Calculated properties

Formula; Symmetry; System; Theory; Density of states within about 0.4 eV of the Fermi energy [states/eV per atom]
tetragonal NiSiGe; P4/mmm, No. 123; 2/2 SL; DFT (LDA); 0.305
orthorhombic V5Ru intermetallic; Cmmm, No. 65; -; MS-PBEl; 1.037
tetragonal Pd2B (palladium boride); I4/mcm, No. 140; -; hybrid DFT (HSE06); 0.293
monoclinic ordered NbMo2.5W2.5; P2/m, No. 10; 1/1 SL; hybrid DFT (HSE06); 0.376